First-principles data

Task: estimate the PBEsol result for YGa$_{3}$ (Pm$\bar{3}$m).
Answer: density 6.642 g/cm³, mean distance to the nearest neighbour 2.976 Å, lattice constant a 4.208 Å and mean distance from the Ga site to its 12 nearest neighbours 2.976 Å

Q: What does PBE give for Ta2NbMoP4 (Pm)?
A: The density is 8.817 g/cm³, the mean distance to the nearest neighbour is 2.481 Å, the lattice constant a is 5.947 Å, the lattice constant b is 3.346 Å, the lattice constant c is 6.385 Å and the β of the conventional cell is 90.16 °.

Q: What does PBE give for Ta2Se5 (Pmm2)?
A: The density is 6.749 g/cm³, the mean distance to the nearest neighbour is 2.479 Å, the lattice constant a is 4.927 Å, the lattice constant b is 9.417 Å, the lattice constant c is 8.027 Å and the mean distance from the Se site to its first shell of neighbours is 2.560 Å.

Q: What does PBE give for Pb$_{6}$SSe$_{2}$Te$_{3}$ (C2/m)?
A: The density is 7.852 g/cm³, the mean distance to the nearest neighbour is 3.110 Å, the lattice constant a is 7.775 Å, the lattice constant b is 13.47 Å, the lattice constant c is 7.780 Å and the β of the conventional cell is 109.5 °.

Task: estimate the PBE result for YGa$_{2}$Al$_{3}$N$_{6}$ (Cm).
Answer: density 4.484 g/cm³, mean distance to the nearest neighbour 1.931 Å, lattice constant a 17.18 Å, lattice constant b 3.261 Å, lattice constant c 5.201 Å and β of the conventional cell 90.90 °

Task: estimate the PBEsol result for TaVP2 (Pmm2).
Answer: density 8.563 g/cm³, mean distance to the nearest neighbour 2.422 Å, lattice constant a 3.191 Å, lattice constant b 3.231 Å, lattice constant c 5.528 Å and mean distance from the V site to its 6 nearest neighbours 2.409 Å

Task: estimate the PBE+D3(BJ) result for SnMoSe$_{2}$Te$_{2}$ (P$\bar{6}$m2).
Answer: density 7.281 g/cm³, mean distance to the nearest neighbour 2.894 Å, lattice constant a 3.319 Å, lattice constant c 15.01 Å and mean distance from the Sn site to its 6 nearest neighbours 3.251 Å

Q: What does PBE+D3(BJ) give for GaBNP (P-6m2)?
A: The density is 3.502 g/cm³, the mean distance to the nearest neighbour is 1.847 Å, the lattice constant a is 3.199 Å and the mean distance from the Ga site to its 3 nearest neighbours is 1.847 Å.